DFT results

## CaZnTa2N2O4 (space group I-42m, no. 121)
r2SCAN50 results
remark: doubtful: it includes the strain energy of another functional's geometry
enthalpy of mixing ΔH_mix from the I4/mcm end members CaTaNO2 and ZnTaNO2: -0.830 meV/atom

## CaZn3Ta4N4O8 (space group P-42m, no. 111)
r2SCAN results
remark: doubtful: the cell and its end members may not have kept one structure
enthalpy of mixing ΔH_mix from the I4/mcm end members CaTaNO2 and ZnTaNO2: 2.382 meV/atom

## Ca3ZnTa4N4O8 (space group P-42m)
LDA results
remark: doubtful: it includes the strain energy of another functional's geometry
enthalpy of mixing ΔH_mix from the I4/mcm end members CaTaNO2 and ZnTaNO2: 1.341 meV/atom